orthorhombic Ir2Si(001)/olivine-type calcium orthogermanate (010) by r2SCAN+rVV10 with HSE06 band edges (remark: this method failed a lab check: a barrier's change between two metals on one substrate) → n-SBH 1.63 eV, p-SBH 3.82 eV
molybdenum ditelluride monolayer contacted by niobium nitride (100) by r2SCAN+rVV10 with HSE06 band edges (remark: this method failed a lab check: a barrier's change between two contacts, against spectra) → n-SBH 0.266 eV, p-SBH 1.11 eV
fcc gold(111)/tetragonal zirconia(001) by r2SCAN+rVV10 with HSE06 band edges (remark: this method failed a lab check: a barrier's change between two metals on one substrate) → n-SBH 1.38 eV, p-SBH 4.32 eV [lab value: Au on ZrO2: Schottky barrier for electrons 3.5 eV (ALD film on (100) Si, internal photoemission)]
amorphous SiZrO4/4H-SiC by r2SCAN with hybrid band edges (remark: a learned potential made the glass; this method failed a lab check: barrier for electrons) → CBM of the insulator relative to the semiconductor 1.27 eV